DFT results

## pristine Mo(110), surface Mo atom (bonded to 10 Mo, and to C and Al of the adsorbate; 0.1 Å above the adsorbate-free surface's top heavy atom) beside intact adsorbed AlHMe2, coverage 0.89 per nm²
r²SCAN+rVV10 results
remark: partly dissociated, with a bond stretched by over 18%; at best metastable, as a reacted form is lower
lower end of the Mo–Mo bond-length range: 2.68 angstrom
max. Mo-Mo bond distance: 3.25 angstrom
interatomic distance of the Mo-C bond (substrate to adsorbate): 2.33 angstrom
interatomic distance of the Mo-Al bond (substrate to adsorbate): 2.66 angstrom